| Formula | Symmetry | System | Theory | Remark | Result |
|---|---|---|---|---|---|
| (11-1)-oriented Sc5O6 surface | C2/m | - | r2SCAN | - | surface energy γ 1.32 J/m² |
| Co2MnGe | Fm-3m | (331) surface | r2SCAN | - | surface energy γ 2.27 J/m² |
| Ti3Mg2O8 | P-1 | - | PBE0, of the electrons alone, at long wavelengths | - | refractive index anisotropy (Δn) 0.359; index of refraction (n) 2.068 |
| Al3Fe3Mn2 | Cmmm | - | r2SCAN | - | calculated density 5.83 g/cm^3; energy relative to competing phases 43 meV per atom; cohesive energy 4.12 eV atom⁻¹; electronic density of states at the Fermi level N(EF) 0.52 per eV per atom |
| (100)-oriented Ga10Sr4Ge13 surface | I-43m | - | r2SCAN | - | work function φ 3.60 eV |
| Cr3FeTb4O12 | P2/m | - | HSE06 | 4f levels left out | theoretical VBM–CBM gap 2.91 eV |
| VMg3Se4 | Pm-3m | temperature: 300 | r2SCAN+rVV10 | - | proportion of heat-carrying phonon scattering due to four-phonon interactions in an r2SCAN BTE calculation at 300 K 12.0 %; κ-weighted median phonon MFP (r2SCAN, BTE, 300 K) 209.6 nm |
| RuCO3 | R-3c | - | HSE06+D3 | - | volume 9.2 Å³/atom |
| GeB2O5 | P1 | - | HSE06 | - | theoretical VBM–CBM gap 6.81 eV |
| Cu(BF4)F | P-1 | - | r2SCAN+U+rVV10 | - | frequency of the lowest-lying optical mode 31 cm^-1 |
| ordered W0.5Mo0.5O3 | P-1 | - | r2SCAN, of the electrons alone, at long wavelengths | - | refractive index anisotropy (Δn) 0.366; index of refraction (n) 2.324 |
| BaGaSi5 | Pnma | start: r²SCAN | G₀W₀@r2SCAN | - | inelastic lifetime τ of 2 eV electrons in the G0W0 approximation 13.4 fs; hot-electron inelastic mean free path at 2 eV calculated with G0W0 5.5 nm; hot-electron inelastic mean free path at 5 eV calculated with G0W0 1.3 nm |